Compound, Case, Functional, Remark, ⁷¹Ga quadrupole coupling C_Q (eQV_zz/h) [MHz]
amorphous InGaZnO4 (cooled at 270 K/ps), "Ga atom (bonded to 4 O; 3.65 Å from the defect) at an O vacancy holding one H (charge -1; as H on metal; the missing O was bonded to 2 In, 1 Ga and 1 Zn; nearest metals In at 1.9 Å, Ga at 1.9 Å, Zn at 2.0 Å, In at 2.7 Å and Ga at 3.6 Å)", HSE06 on r2SCAN geometries, "such values missed their lab check; a learned potential made the glass; it may ionize in a larger cell; metals trap two of the electrons, and in HSE06 such forms are almost never as stable as charge +1", -15.7